Simulation summary

* parallel bilayer of InSe in AbbA AbbA stacking, at +1% biaxial strain, sites lettered from the bottom, anions in capitals: DFT-LDA (remark: not checked against measurements) sliding energy measured from the AbbA BccB registry 87.46 meV per unit cell, d_int (distance between the layers' facing atomic planes) 3.719 Å